Compound & Symmetry & Method & Electron occupation of the 3d subshell per titanium atom & Occupied Ti 3d band center relative to the Fermi level [eV] & Electron occupation of the 3d subshell per zinc atom & Occupied Zn 3d band center relative to the Fermi level [eV] \\
\hline
TiZn & Pmma & r2SCAN & 3.2 & -1.53 & 9.9 & -7.36 \\